DFT results

wurtzite GaN (space group P63mc), B on Ga's site next to F on N's site, charge +1, spin 1/2, about C1 symmetry, nucleus: N with 4 Ga at 1.93 to 1.95 Å, 1.95 Å from the atom with the most spin
functional: r2SCAN on HSE06 geometries
remark: this charge is never the stable one; in a test radical the isotropic part was over 25% off the all-electron value
isotropic ¹⁴N hyperfine coupling a: 36.2 MHz
axial ¹⁴N hyperfine coupling b (A∥ = a + 2b): 3.13 MHz

h-boron nitride (space group P63/mmc, No. 194), hydrogen-magnesium pair (H_{i}–Mg_{B}), at the measured lattice, charge +1, spin 1/2, about C1 symmetry, nucleus: N with 2 B at 1.44 Å and 1 Mg at 2.00 Å, with the most spin
functional: HSE06
isotropic ¹⁴N hyperfine coupling a: 34.1 MHz
axial ¹⁴N hyperfine coupling b (A∥ = a + 2b): 29.8 MHz
quadrupole coupling eQVzz/h of ¹⁴N: 3.52 MHz
field-gradient asymmetry η: 0.48
net spin on the atom (in its Voronoi cell): 0.573 electrons
net s spin on the atom (in its PAW sphere): 0.020 electrons

aluminum nitride, carbon-beryllium pair (C_{N}–Be_{Al}), charge -1, spin 1/2, about C3v symmetry, nucleus: N with 1 Be at 1.77 Å and 3 Al at 1.88 to 1.89 Å, 3.09 Å from the atom with the most spin, mean of 3 alike
functional: PBEsol on HSE06 geometries
isotropic ¹⁴N hyperfine coupling a: 4.84 MHz
axial ¹⁴N hyperfine coupling b (A∥ = a + 2b): 1.98 MHz
quadrupole coupling eQVzz/h of ¹⁴N: -0.29 MHz
net spin on the atom (in its Voronoi cell): 0.037 electrons